Computed values

amorphous SiO₂ with a surface OH density of 4.1 nm⁻², C atom (in a molecule with no bond to the surface; bonded to H, C and N; one of 2 alike) of intact adsorbed imidazole, at a coverage of 0.69/nm²
functional: PBEsol ΔSCF on r2SCAN+rVV10 geometries
remark: its lab check passed, but had no case like this; one small patch, and a learned potential made the glass; the surface is metastable, as it has a lower form
core-level C 1s binding energy (from the vacuum level of the adsorbate-free surface, calibrated to one measured line): 290.80 eV